- Ca2BiBr [R-3m, No. 166]: SOGGA11 lowest ω_opt(Γ) (< 0 if imaginary) -34.24 cm⁻¹